First-principles data

sodium hydrogen fluoride (Pnnm, #58); DFT-PBEsol; heat of formation -2.28 eV per atom [observed: NaHF2 (R-3m): formation enthalpy -216.6 kcal/mol, or -2.348 eV/atom (298 K)]
Sc₂HfZn₆ (P6/mmm, #191); DFT-r2SCAN; heat of formation -0.36 eV per atom
Ti6Ni3AgAl2 (I4mm); DFT-HSE06 (remark: doubtful: it includes the strain energy of another functional's geometry); heat of formation -0.21 eV per atom
Y₃Sc₂GaSe₆ (Cm, #8); AM05; heat of formation -1.58 eV per atom
pyrite-type GeN₂; WC (remark: doubtful: it includes the strain energy of another functional's geometry); heat of formation 0.08 eV per atom
LiCrBr₄ (P2/m, #10); r2SCAN+rVV10; heat of formation -1.48 eV per atom
InGa2S2Se (Cm); rev-vdW-DF2; heat of formation -0.58 eV per atom
NbW2MoS8 (Pm); PET-OMat-S (machine-learned potential) (remark: doubtful: it includes the strain energy of another functional's geometry); heat of formation -0.88 eV per atom
U₂SbN₂ (P3̄m1, #164); DFT-r2SCAN; heat of formation -1.39 eV per atom
PbMn2I6 (C2/m); r2SCAN+rVV10; heat of formation -1.06 eV per atom
NbMnAs (P-62m); DFT-PBEsol (remark: not the ground state); heat of formation -0.48 eV per atom
NbFeSe₂ (P2₁/c, #14); DFT-r2SCAN (remark: doubtful: it includes the strain energy of another functional's geometry); heat of formation -0.64 eV per atom
HfZr₂S₂Te₃Se (Cm, #8); HSE06+D3(BJ) (remark: doubtful: it includes the strain energy of another functional's geometry); heat of formation -1.35 eV per atom
WMoGe₂Si₂ (Amm2, #38); DFT-HSE06 (remark: doubtful: it includes the strain energy of another functional's geometry); heat of formation -0.24 eV per atom
CaAu₅Ge₂ (Immm, #71); SevenNet-0 (machine-learned potential); heat of formation -0.32 eV per atom
Sc6SiSe3S2 (C2/m); DFT-PBEsol; heat of formation -1.68 eV per atom